monoclinic ordered In0.125Al0.875N (space group Cm, monoclinic), point defect Pb_In, alloy with ordered site occupancies / r2SCAN with HSE06 band edges (remark: such peaks were too low in GaN; this method missed its lab check on levels) / photoluminescence peak energy for radiative recombination of a valence-band hole with the defect in charge state 0 2.60 eV
rhombohedral YOF, point defect Ru_Y / r2SCAN with HSE06 band edges (remark: such peaks were too low in GaN) / photoluminescence peak energy for radiative recombination of a valence-band hole with the defect in charge state -1 2.53 eV
t-ZrO2, point defect Sn_Zr / r2SCAN with HSE06 band edges (remark: such peaks were too low in GaN) / photoluminescence peak energy for radiative recombination of a valence-band hole with the defect in charge state -2 3.01 eV
tetragonal BaTiO3 (space group P4mm, tetragonal), point defect Fe_Ti / r2SCAN with HSE06 band edges (remark: the perfect host is probably unstable at 0 K; a charge may not be stable; such peaks were too low in GaN; this method missed its lab check on levels) / vertical emission energy for radiative electron capture by the 0 state 0.86 eV
2H-WS2, point defect Ru_W / r2SCAN+rVV10 with HSE06 band edges (remark: such peaks were too low in GaN) / vertical emission energy for radiative electron capture by the +1 state 0.91 eV
monoclinic ordered Ga0.125Al0.875N (space group Cm, monoclinic), point defect Ni_i, alloy with ordered site occupancies / r2SCAN with HSE06 band edges (remark: a lower state may be missing; such peaks were too low in GaN) / vertical emission energy for radiative electron capture by the +1 state 1.89 eV
α-AlF3 (space group R-3c), interstitial Cu / r2SCAN with HSE06 band edges (remark: a lower state may be missing; an unsure finite-size correction; such peaks were too low in GaN) / vertical emission energy for radiative electron capture by the +2 state 5.74 eV
hexagonal La2O3 (space group P-3m1), Ag on La's site / r2SCAN with HSE06 band edges (remark: such peaks were too low in GaN) / vertical emission energy for radiative electron capture by the 0 state 2.12 eV
yttrium aluminum garnet (Y3Al5O12), point defect C_i / r2SCAN with HSE06 band edges (remark: a lower state may be missing; an unsure finite-size correction; such peaks were too low in GaN) / vertical emission energy for radiative electron capture by the +4 state 1.55 eV
LiNbO3-type LiTaO3, point defect F_O / r2SCAN with HSE06 band edges + a polaron self-interaction correction (remark: such peaks were too low in GaN; this method missed its lab check on levels) / photoluminescence peak energy for radiative recombination of a valence-band hole with the defect in charge state 0 4.15 eV
zincblende ZnSe (space group F-43m, cubic), point defect P_Zn / r2SCAN with HSE06 band edges (remark: such peaks were too low in GaN) / photoluminescence peak energy for radiative recombination of a valence-band hole with the defect in charge state 0 0.68 eV
monoclinic Ga2O3, point defect Pt_i / r2SCAN with HSE06 band edges (remark: a lower state may be missing; such peaks were too low in GaN) / photoluminescence peak energy for radiative recombination of a valence-band hole with the defect in charge state 0 1.38 eV
YAl3N4 (space group Cm), Si on N's site, an ordered alloy, on the 2a site with 4 Al neighbours at a mean 2.02 Å / r2SCAN with HSE06 band edges (remark: a lower state may be missing; such peaks were too low in GaN; this method missed its lab check on levels) / photoluminescence peak energy for radiative recombination of a valence-band hole with the defect in charge state -1 1.54 eV
alpha-Si3N4, point defect Zn_i / r2SCAN with HSE06 band edges (remark: a lower state may be missing; such peaks were too low in GaN) / vertical emission energy for radiative electron capture by the +2 state 2.33 eV
cubic C (space group Fd-3m, cubic), point defect K_i / r2SCAN with HSE06 band edges (remark: the carriers may be the host's own; a lower state may be missing; not converged with the cell's size; such peaks were too low in GaN) / photoluminescence peak energy for radiative recombination of a valence-band hole with the defect in charge state 0 2.61 eV
ZnInGaO4 (space group R3m), Nb on In's site / r2SCAN with HSE06 band edges + a polaron self-interaction correction (remark: such peaks were too low in GaN) / photoluminescence peak energy for radiative recombination of a valence-band hole with the defect in charge state +1 1.75 eV
ceria (CeO2), point defect W_Ce / r2SCAN with HSE06 band edges + a polaron self-interaction correction (remark: such peaks were too low in GaN) / photoluminescence peak energy for radiative recombination of a valence-band hole with the defect in charge state +1 2.65 eV
bixbyite Sc2O3, point defect In_Sc, 8a site, CN = 6 (O), d_avg = 2.12 Å / r2SCAN with HSE06 band edges (remark: such peaks were too low in GaN) / photoluminescence peak energy for radiative recombination of a valence-band hole with the defect in charge state -2 3.45 eV
o-HfO2 (space group Pca21, orthorhombic), point defect Pb_Hf / r2SCAN with HSE06 band edges (remark: such peaks were too low in GaN) / photoluminescence peak energy for radiative recombination of a valence-band hole with the defect in charge state -1 2.09 eV
h-BN (space group P63/mmc, hexagonal), point defect Nb_B / r2SCAN+rVV10 with HSE06 band edges (remark: such peaks were too low in GaN) / photoluminescence peak energy for radiative recombination of a valence-band hole with the defect in charge state 0 2.39 eV
rutile MgF2, point defect O_F / r2SCAN with HSE06 band edges (remark: such peaks were too low in GaN; this method missed its lab check on levels) / photoluminescence peak energy for radiative recombination of a valence-band hole with the defect in charge state -1 3.39 eV
cubic Y2O3 (space group Ia-3), As on O's site / r2SCAN with HSE06 band edges (remark: such peaks were too low in GaN; this method missed its lab check on levels) / photoluminescence peak energy for radiative recombination of a valence-band hole with the defect in charge state -1 2.41 eV
cubic zinc telluride (ZnTe) (space group F-43m, cubic), point defect Cu_i / r2SCAN+rVV10 with HSE06 band edges (remark: a lower state may be missing; the guest may have taken a host atom's site; such peaks were too low in GaN) / photoluminescence peak energy for radiative recombination of a valence-band hole with the defect in charge state -1 1.59 eV
α-Al2O3, point defect W_i / r2SCAN with HSE06 band edges (remark: a lower state may be missing; an unsure finite-size correction; the guest may have taken a host atom's site; such peaks were too low in GaN) / photoluminescence peak energy for radiative recombination of a valence-band hole with the defect in charge state +2 1.69 eV
orthorhombic ordered Hf0.5Zr0.5O2 (space group Cmmm, orthorhombic), point defect Ti_Zr / r2SCAN with HSE06 band edges (remark: such peaks were too low in GaN; this method missed its lab check on levels) / photoluminescence peak energy for radiative recombination of a valence-band hole with the defect in charge state -1 2.89 eV
4H-SiC (space group P63mc, hexagonal), point defect Ba_Si, 2a site, CN = 4 (C), d_avg = 1.88 Å / r2SCAN with HSE06 band edges (remark: such peaks were too low in GaN) / photoluminescence peak energy for radiative recombination of a valence-band hole with the defect in charge state -1 1.39 eV
2H-WSe2, point defect Ge_Se / r2SCAN+rVV10 with HSE06 band edges (remark: such peaks were too low in GaN) / vertical emission energy for radiative electron capture by the 0 state 0.71 eV
w-AlN, point defect Ar_i / r2SCAN with HSE06 band edges (remark: the carriers may be the host's own; a lower state may be missing; not converged with the cell's size; such peaks were too low in GaN) / vertical emission energy for radiative electron capture by the +1 state 2.73 eV
zincblende BAs, point defect Mo_B / r2SCAN with HSE06 band edges (remark: such peaks were too low in GaN) / vertical emission energy for radiative electron capture by the +1 state 1.06 eV
monoclinic ordered Sc0.125Al0.875N (space group Cm, monoclinic), point defect Fe_Al, alloy with ordered site occupancy, 2a crystallographic site with 4 adjacent nitrogen atoms, 1.91 Å away on average / r2SCAN with HSE06 band edges (remark: such peaks were too low in GaN; this method missed its lab check on levels) / photoluminescence peak energy for radiative recombination of a valence-band hole with the defect in charge state -1 2.91 eV
zincblende GaAs (space group F-43m, cubic), point defect Re_Ga / r2SCAN with HSE06 band edges (remark: such peaks were too low in GaN) / vertical emission energy for radiative electron capture by the +1 state 0.97 eV
diamond cubic Si (space group Fd-3m, cubic), point defect Mn_i / r2SCAN with HSE06 band edges (remark: a lower state may be missing; such peaks were too low in GaN) / photoluminescence peak energy for radiative recombination of a valence-band hole with the defect in charge state 0 0.68 eV